Computed values

| Crystal | Symmetry | System | Method | Remark | Result |
|---|---|---|---|---|---|
| an isolated pair of neutral Sc and Pt atoms | - | lowest electronic state found, spin-unrestricted | scalar-relativistic r²SCAN | - | number of excess majority-spin electrons at a distance of 0.7 Å 1; number of excess majority-spin electrons at a distance of 0.8 Å 1; number of excess majority-spin electrons at a distance of 0.9 Å 1; number of excess majority-spin electrons at a distance of 1 Å 1; number of excess majority-spin electrons at a distance of 1.1 Å 1; number of excess majority-spin electrons at a distance of 1.2 Å 1 |
| stack of 7 WS₂ monolayers arranged as AbA BcB CaC AbA BcB CaC AbA | - | registry given bottom first, anions in caps | r²SCAN+rVV10 | - | Δz between the facing atomic planes of layers 1 and 2 (bottom layer = 1) 3.132 Å; Δz between the facing atomic planes of layers 2 and 3 (bottom layer = 1) 3.119 Å; Δz between the facing atomic planes of layers 3 and 4 (bottom layer = 1) 3.117 Å; Δz between the facing atomic planes of layers 4 and 5 (bottom layer = 1) 3.117 Å; Δz between the facing atomic planes of layers 5 and 6 (bottom layer = 1) 3.120 Å; Δz between the facing atomic planes of layers 6 and 7 (bottom layer = 1) 3.132 Å |
| reaction PdBr₂(g) + e⁻ → PdBr⁺(g) + Br(g) + 2e⁻ | - | - | ωB97M-V//ωB97X-D3(BJ) | not checked against measurements; unsure, as CCSD(T) disagrees; includes a large, rough spin-orbit shift | minimum energy thermochemically required for the reaction at 0 K 10.83 eV |
| wurtzite GaN with Mg on 16.7% of the cation sites and Ti on 16.7% of the cation sites | - | stress-free, one quasi-random Ga32Mg8Ti8N48 cell | HSE06 | not checked against measurements | electromechanical coupling factor kt² 3.5 % |
| H₂O adsorbed on the clean, buckled-dimer Si(100)-p(2×2) surface | - | molecular adsorption, coverage 0.85 nm⁻² | r²SCAN+rVV10 | this method missed its lab check | adsorption energy E_ads (negative = exothermic) -0.94 eV |
| ZnInGaO₄ (indium gallium zinc oxide) | R3m | Sb on the Zn site (SbZn), ordered structure, charge state +1, phonon-carrier scattering neglected, defect concentration 1×10²⁰ cm⁻³, directionally averaged | HSE06 (partly with r²SCAN force constants) + T-matrix and Boltzmann transport | the same calculation in r2SCAN missed its lab check on dopants that give free carriers; the defect's scattering is probably a little low; the real, disordered material conducts heat much less well | k_L (T = 200 K) 18.0 W/(m·K); k_L (T = 400 K) 10.0 W/(m·K); k_L (T = 600 K) 7.17 W/(m·K) |
| W(110), with half a layer of O in threefold hollows (2×1) | - | band of the antisymmetric W-O stretch of O bonded to three W (the lower in wavenumber of 2 such; 8 modes per cell), supercell cross-section 1.1 nm² | r²SCAN+rVV10 | not checked against measurements | IR intensity per cell with the field normal to the surface 1.9 km/mol |
| MoC | P-6m2 | Ru on C's site | r2SCAN | - | Bader charge on Ru -0.40 e; μ(Ru) 0.0 μ_B; Ω_rel 14.3 Å^3; d_min(Ru-Mo) 2.28 Å; d_min(Ru-C) 2.33 Å |
| gaseous IrH(CO)4 | - | name: tetracarbonylhydridoiridium | ωB97M-V//ωB97X-D3(BJ) | - | multiplicity of the electronic ground state 1 |
| amorphous GaZnO_x (Ga/Zn = 5/1) | - | O atom (neighbours Ga at 1.83 Å (which has 3 O), Ga at 1.89 Å (5 O), Zn at 1.92 Å (4 O); 3.25 Å from the defect) at an O vacancy holding one H (charge 0; as H on metal; the missing O was bonded to 3 Ga; nearest metals Ga at 1.6 Å, Ga at 1.8 Å, Ga at 2.0 Å, Ga at 3.5 Å and Ga at 3.5 Å) | HSE06 on r²SCAN geometries | not checked against measurements; a learned potential made the glass; the structure isn't a minimum in HSE06; this form is never the stable one in HSE06 | isotropic hyperfine interaction constant of the ¹⁷O nucleus -16.1 MHz; principal ¹⁷O hyperfine coupling constant of smallest magnitude -6.1 MHz; ¹⁷O hyperfine principal value (intermediate in magnitude) -6.3 MHz; principal value of A(¹⁷O) with the largest magnitude -35.9 MHz |
| fluorine-on-oxygen substitutional defect in amorphous indium-gallium-zinc oxide (In:Ga:Zn molar ratio of 2:1:1) | - | where the host O had bonds of 1.94 Å to Zn and 2.12, 2.14 and 2.19 Å to In, Fermi level at the bottom of the conduction band, with respect to 1/2 F₂ and 1/2 O₂ | HSE06 | a learned potential made the glass; not checked against measurements; one site in one model | E_f (q = +1) -0.65 eV |
| SiH₃ on bare alpha-Al₂O₃(0001) | - | molecular adsorption, coverage 0.73 nm⁻² | r²SCAN+rVV10 | at best metastable, as a reacted form is lower in r2SCAN+rVV10 | surface distortion energy 2.85 eV; adsorbate distortion energy 0.02 eV; E_int between the deformed adsorbate and surface -3.89 eV; ΔE_c,nl on adsorption (nonlocal dispersion term) -0.22 eV; change in zero-point energy upon adsorption 0.16 eV; maximum harmonic frequency of the adsorbate 2301 cm-1 |
| extra Rh atom in organosilicate glass (SiCOH) with one methyl group to each Si | - | for q = 0, averaged over cells with only the lowest-energy site of each counted | r²SCAN+rVV10 on r²SCAN geometries | not checked against measurements; the glass is a bond-switching model | E_sol (ref. bulk Rh) 3.30 eV; solution energy referenced to the isolated Rh atom -2.49 eV |
| atomic bromine (one atom) on free-standing single-layer graphene with one V_C defect | - | at the top of the permeation barrier | r²SCAN+rVV10 | - | harmonic wavenumber ν̃ of the highest-frequency guest mode (rigid membrane) 383 cm-1; 2nd highest guest harmonic frequency in the rigid-sheet approximation 342 cm-1; harmonic wavenumber of the guest with the sheet held still (3rd highest mode, negative if imaginary) -167 cm-1 |
| quartz (silica) | P3₂21 | N–P complex (NO–PSi), charge -1, spin 1/2, about C1 symmetry, nucleus: Si with 4 O at 1.61 to 1.62 Å, 3.03 Å from the atom with the most spin | PBEsol on HSE06 geometries | this charge is never the stable one; the isotropic part lacks core polarization | Si-29 contact hyperfine constant -35.3 MHz; A_dip(²⁹Si) (A∥ = A_iso + 2A_dip) -1.21 MHz |
| interstitial B at the Σ11 (113)[1-10] symmetric tilt grain boundary in L12 Al3Sc | - | 0.9 solute atoms per nm² | RPBE | not checked against measurements | segregation energy at the most favorable site relative to the corresponding bulk Al₃Sc site, negative if segregating -1.29 eV |
| gas-phase ion-pair formation e⁻ + GaMe(CF3) → Ga(CF3)⁺ + CH3⁻ + e⁻ | - | - | r²SCAN-D4//ωB97X-D3(BJ) | not checked against measurements | minimum energy thermochemically required for the reaction at 0 K 9.86 eV |
| interstitial H near the SiO₂/Al₀.₂₅Ga₀.₇₅N interfaces on both polar faces | - | 4.8 Å into the Al0.25Ga0.75N from interface 2, the N face, (000-1), of Al0.25Ga0.75N against SiO2, bonded to 1 N at charge +1, bonded to 2 Al + 1 Ga at charge -1, Fermi level at the VBM of Al0.25Ga0.75N, against H2 molecules | HSE06 | one site in one model; not checked against measurements | E_f (q = +1) -1.08 eV; E_f (q = 0) 2.93 eV; E_f (q = -1) 4.82 eV |
| gaseous MoBr | - | name: molybdenum monobromide | binary-encounter-Bethe (BEB) theory on Hartree-Fock orbitals with an ωB97M-V threshold | not checked against measurements; its ionization threshold is unsure; Hartree-Fock's electronic state may differ from DFT's | electron-impact total ionization cross section (TICS) at 50 eV 10.2 Å²; electron-impact total ionization cross section (TICS) at 70 eV 10.3 Å²; electron-impact total ionization cross section (TICS) at 100 eV 9.61 Å²; electron-impact total ionization cross section (TICS) at 200 eV 7.30 Å²; electron-impact total ionization cross section (TICS) at 500 eV 4.17 Å²; electron-impact total ionization cross section (TICS) at 1000 eV 2.50 Å² |
| the reaction Ir(acac)3* → Ir(CH3C(O)CC(CH3)O)(acac)2* + H* on Ir(111) precovered with 1.2 acac per nm² | - | 1.61 nm² cell, acac: acetylacetonate | RPBE//rev-vdW-DF2 | - | ΔΔE_TS (covered − clean, each vs. gas phase) 1.16 eV |
| Ni₂Si (dinickel silicide) | Pnma | chemical (antisite) disorder, S_LRO = 0.91, versus 1 for the ordered crystal and 0 for random site occupancy | PBEsol | - | root mean square deviation (RMSD) of atomic positions from the lattice sites 0.12 Å; largest principal strain against the perfect crystal at equal volume (in any cell, uncertain by up to 2 points) 1.2 % |
| Mn migration in bulk fcc Cu | - | - | r2SCAN | this method missed its lab check | substitutional Mn energy relative to the most stable Mn site there 0.00 eV; energy of substitutional Mn paired with an Cu-site vacancy, relative to the lowest-energy Mn state there 1.13 eV |
| gaseous Mo(NtBu)2Me2 | - | name: bis(tert-butylimido)dimethylmolybdenum | PBE0-D3(BJ)//ωB97X-D3(BJ) | not checked against measurements | vertical ionization potential 7.99 eV; IP_ad 7.47 eV; vertical EA 0.16 eV; EA (adiabatic) 0.78 eV; anion VDE 1.34 eV |
| a 6-atom W cluster on a free monolayer of MoS2, with one top S in 16 missing | - | lowest heaped or upright form | r²SCAN+rVV10 | the program warned about an electronic state | shortest W-W distance in the cluster 2.35 Å; distance to the nearest surface S atom 2.29 Å; sum of the Bader charges of the cluster atoms 2.08 e; Σm_Hirshfeld over the cluster atoms (spin only) 0.2 μ_B; cluster adhesion energy referenced to the unrelaxed gas-phase cluster in its supported shape (positive means bound) 9.79 eV |
| bare Mo(110) | - | reaction [C4H9S]* + MoCl5 → Cl* + [C4H9S]MoCl4* at a full inhibitor layer of butanethiol (bound by BuSH → C4H9S* + ½ H2; 5.9 per nm²), less one molecule per cell,, 1.54 nm² cell, gas at 10 Pa | transition-state theory on r²SCAN+rVV10 | not checked against measurements; from a constrained structure, not a true saddle; the adsorbed precursor is ionized, so this holds only at about one per cell; the top may be a constrained point on the way into the layer; with estimated vibrations | Arrhenius activation energy referenced to the adsorbed state at 400 °C 0.58 eV; log10 of the pre-exponential factor for the reaction from the adsorbed state in s⁻¹ at 400 °C 12.2; log10 k_fwd (k_fwd in s⁻¹, adsorbed reactant) at 400 °C 7.8 |
| P21/c HfO₂ with 6.25% of the cations replaced by Sn | - | film constrained in plane to the (001) net of the polar phase, biaxially strained by +2%, own lowest-energy orientation, alloy modeled by one Hf₃₀Sn₂O₆₄ SQS | PBEsol | not checked against measurements | tr(ε^S)/3 (static, relative) 18.2; static permittivity normal to the film at fixed strain, with its long axis in the film's plane and its twofold axis in the film's plane 20.9; average high-frequency dielectric constant ε_∞ 4.94; minimum principal static dielectric constant (clamped, constant strain) 15.2; intermediate principal static dielectric constant at constant strain 18.4; largest principal static ε_r at constant strain 21.0 |
| fluorinated (1̄11) facet of m-ZrO₂ carrying 18.0 F per square nanometre | - | reaction Zr* + 4 F* + 3 HCOOH(g) → Zr vacancy + ZrF(HCOO)3(g) + 3 HF(g) at a top Zr atom (originally bonded to already come out onto the surface, 6.4 Å from its site, and has 6 F), on a reconstructed surface, cell area 1.33 nm² | HSE06-D3(BJ)//r²SCAN+rVV10 | r2SCAN+rVV10 missed its lab check on which materials etch; the surface has many rebuilt forms, and lower ones may exist; the surface is metastable, as it has a lower form | energy change of the overall reaction per etched atom 3.06 eV |
| tetragonal (P42/nmc) ZrO2 with Sc on 12.5% of the cation sites and F on 6.25% of the anion sites | - | stress-free, one quasi-random Zr28Sc4O60F4 cell | r²SCAN+rVV10 | - | cell volume normalised by the number of cation sites 33.65 Å^3 |
| the reaction MoI4* + SiCl3* → MoI3* + SiCl3I* on Si-terminated tetragonal MoSi2(112) | - | - | r²SCAN+rVV10//rev-vdW-DF2 | the same calculation in rev-vdW-DF2 missed its lab check; the surface itself rearranges; only an estimate, as no saddle converged | ΔE‡ from the separately adsorbed reactants 1.19 eV |
| AlMe2Cl adsorbed on Ru(0001), with a quarter layer of O in hcp hollows (2×2) | - | coverage 0.99 per nm², intact | RPA@PBEsol//r²SCAN+rVV10 | not checked against measurements; counts from the monomer, though the vapour can be largely dimers | adsorption energy E_ads (negative = exothermic) -1.99 eV |
| Si dangling bond backed by two Si and one O near the SiO₂/Si₀.₇₅Ge₀.₂₅(001) interface, with the Si₀.₇₅Ge₀.₂₅ strained to Si | - | 0.7 Å into the Si0.75Ge0.25 from interface 2, total charge -1, reaction: Si-H → H in one of that atom's back bonds | HSE06 + transition-state theory with a kT/h prefactor | one path at one site in one model; a carrier stays in the bands, so the reacting atoms have another charge; this method missed its lab check | log10(k_f/s⁻¹) with zero-point energy correction at 125 °C -11.1; log10(k_f/s⁻¹) with zero-point energy correction at 400 °C -1.0 |
| (001)-oriented SrRuO₃/P4mm-BaTiO₃/SrRuO₃ heterostructure with RuO₂-terminated electrodes under short-circuit boundary conditions | - | 17 cation planes thick, ending in BaO, cubic perovskite SrRuO3 strained to fit the film, abrupt single-domain model, with Pb in place of all the outermost cations at its top interface, polarized away from the top interface, planes counted from the interface that the polarization points away from | r²SCAN+rVV10 | not checked against measurements | mean net Bader charge on the cations of cation layer 13 1.56 e; mean net Bader charge on the cations of cation layer 14 2.30 e; mean net Bader charge on the cations of cation layer 15 1.56 e; mean net Bader charge on the cations of cation layer 16 2.28 e; mean net Bader charge on the cations of cation layer 17 1.56 e |